* *COH → *OH + *C on β-Mo2N(001) (Mo/N-terminated): harmonic transition-state theory on RPBE//rev-vdW-DF2 log10(k1/s⁻¹), forward step, T = 200 °C 12.2, log10(k1/s⁻¹), forward step, T = 300 °C 12.4, log10(k1/s⁻¹), forward step, T = 400 °C 12.4, log10 of the reverse rate constant in s⁻¹ at 300 °C, per site at unit coverages 0.9